DFT results

Sc3Bi2Te (C2/c) / MACE-MPA-0 (machine-learned potential) / isotropic shear modulus μ (Hill approximation): 35.94 GPa / modulus of elasticity (Hill average): 89.68 GPa / maximum zone-centre phonon frequency ω_max of the modelled cell: 196.2 cm⁻¹ / polycrystalline Poisson's ratio ν (Hill average): 0.247 / polycrystalline longitudinal sound velocity: 3.903 km/s / vt (polycrystal): 2.261 km/s
Ti4Pd4Zn(001) slab (I4/mmm), 3.8 Å thin film / vdW-DF-cx / density of electronic states g(E) within roughly 0.2 eV on either side of the Fermi level: 1.371 states/eV per atom
Nb2TiVO8 (Cmmm) / PBEsol / formation energy from the elements: -2.71 eV per atom
Ir5Al6(001) slab (Immm), 19.0 Å thin film / PBEsol / surface formation energy: 1.98 J m⁻²
Sr2Pt2Al3 (C2/m) / r2SCAN / volume per atom: 22.2 A^3/atom
Mg2Sc3Cu(110) slab (P4/mmm), 9.2 Å thin film / HSE06 / density of electronic states g(E) within roughly 0.2 eV on either side of the Fermi level: 0.689 states/eV per atom
B2NP (P-4m2) / PBEsol / calculated largest spacing between adjacent energy levels near the Fermi level: 1.016 eV / calculated highest occupied to lowest unoccupied eigenvalue gap: 1.016 eV
LiCrBr4 (P2/m) / r2SCAN (remark: doubtful: it includes the strain energy of another functional's geometry) / formation energy from the elements: -1.41 eV per atom
ZnSbI (Cmcm), sheet, 1 layer / TASK / E_vac − E_CBM: 3.51 eV
HgGeO3 (R-3c) / MACE-MPA-0 (machine-learned potential) / volume per atom: 11.4 A^3/atom
FeZn2Al4Ga2 (Amm2) / r2SCAN / ρ_calc: 5.414 g/cm³ / nearest-neighbor distance averaged over all atoms: 2.525 angstrom / cell parameter a: 3.049 angstrom / b-axis lattice constant: 12.32 angstrom / c-axis lattice parameter: 7.086 angstrom / average distance d_avg from Al to the 8 nearest atoms: 2.671 angstrom
In7AsSb6 (Cm), substitutional cadmium impurity at the indium site (CdIn) (site 7 of 7), 1 out of 21 / r2SCAN / density of electronic states g(E) within roughly 0.4 eV on either side of the Fermi level: 0.143 states/eV per atom
HfSHBr (R3m), ultrathin sheet, number of layers: 1 / rev-vdW-DF2 (remark: doubtful) / valence band maximum below the vacuum level: 6.83 eV
Ti7Co6 (R-3m), neutral vacancy on the titanium sublattice (VTi) (6-fold site), cell size N_atoms = 52 / r2SCAN / mean outward relaxation of the nearest neighbours around the defect: -0.147 angstrom / maximum change in position of a host atom: 0.148 angstrom
SrCo4Ge6 (I-42m) / PBEsol / minimum optical phonon frequency ω_min at the Γ point (imaginary modes negative): 77.82 cm⁻¹
marcasite-type ruthenium dinitride(100) slab, 6.1 Å thin film / TM / calculated E_gap: 0.00 eV
Ir2Al3 (P-3m1), neutral Al interstitial, 45-atom cell, Al-rich / SevenNet-0 (machine-learned potential) / defect formation enthalpy ΔHf: -0.64 eV
ZrAu2Al (P63/mmc) / MS-B86bl (remark: doubtful: it includes the strain energy of another functional's geometry) / formation energy from the elements: -0.70 eV per atom
CoAuAgSn2 (P3m1) / PBEsol / elastic stiffness constant C13: 86.05 GPa / elastic stiffness constant C33: 139.6 GPa / elastic stiffness constant C44: 28.05 GPa / largest single-site spin moment (m_max): 0.136 μB / polycrystalline Poisson's ratio ν (Hill average): 0.409 / polycrystalline longitudinal sound velocity: 3.568 km/s
MnFeCo3Ni2Pd (P-1) / MACE-MPA-0 (machine-learned potential) / vt (polycrystal): 3.172 km/s / Debye temperature (elastic): 460.1 K
Zr2RuGe2 (P4/mbm), neutral antisite zirconium on the ruthenium sublattice (ZrRu), cell size N_atoms = 30 / v2-sregTM / density of electronic states g(E) within roughly 0.4 eV on either side of the Fermi level: 0.535 states/eV per atom
K2AgVSe4 (Fddd), substitutional arsenic impurity at the selenium site (As_Se), 1 out of 16 / HSE06 / doped-site bond distance d_avg, averaged over the 2 nearest neighbours: 2.440 angstrom / volume change per atom: 0.578 %
Mg2TaN3(010) slab (C2/m), 4.6 Å thin film / PBEsol / surface formation energy: 3.60 J m⁻²
Sc4RuPd3 (P4/mmm), Ir substituting for Ru, 1 in 4 / r2SCAN / cell parameter a: 3.227 angstrom / c-axis lattice parameter: 13.41 angstrom / doped-site bond distance d_avg, averaged over the 8 nearest neighbours: 2.774 angstrom / volume change per atom: 0.125 %